formula	symmetry	system	functional	remark	formation energy from the elements [eV/atom]
Y₂AuIr	Fm3̄m	-	rev-vdW-DF2	-	-0.9
PbSn₂ZnTe₄	P2/m	-	N12	doubtful: it includes the strain energy of another functional's geometry	-0.2
YNi₄SnAl₂	R3̄m	-	LDA	-	-0.4
CaOsN₃	Cmcm	-	PET-OMat-S (machine-learned potential)	-	-0.1
Y₃Mn₂In₃	P6̄2m	-	SevenNet-l3i5 (machine-learned potential)	doubtful: it relaxed to a cell whose proportions differ from the given one's by over 8%	-0.2
La₃CrReO₉	P1̄	-	PBE+U	-	-3.1
MgAg₂SiTe₄	I4̄2m	-	AM05	doubtful: it includes the strain energy of another functional's geometry	-0.2
Hf₄Fe₃Pt	Pmmm	FM spin arrangement	PBEsol	-	-0.5
Sc₆LuGaO	F4̄3m	-	SevenNet-0 (machine-learned potential)	-	-0.7
PbMg₂Se₃	P2₁/m	-	LDA	doubtful: it includes the strain energy of another functional's geometry	-1.1
AgNiCuAl	Pmmm	-	HSE06	doubtful: it includes the strain energy of another functional's geometry	-0.1
Ir₂NbGe₂	I4/mmm	-	PBEsol	-	-0.1